Calculated properties

DFT-r2SCAN predicts that orthorhombic VTa₂NbC₄ (Pmm2) (uniaxial [100] strain of -0.75%) has an energy relative to the unstrained structure of 1.009 meV per atom and a uniaxial stress σ (positive in tension) of -3.786 GPa.
DFT-PBE gives orthorhombic CsAuCuCl₃ (Ama2) (uniaxial [100] strain of -0.8%) an energy relative to the unstrained structure of 0.086 meV per atom and a uniaxial stress σ (positive in tension) of -0.110 GPa.